compound; space group; functional; atomic volume [Å^3/atom]
C2Nb3Si2V; P3m1; SevenNet-0 (machine-learned potential); 14